First-principles data

[r2SCAN + SOC] LaNaFr2Br6 (Fm-3m, No. 225): energy separation of the spin-split valence bands = 0.00 meV, coefficient α of the SOC-induced valence-band spin splitting = 0.00 eV Å, conduction-band spin splitting = 0.00 meV, CB spin-splitting coefficient α = 0.00 eV Å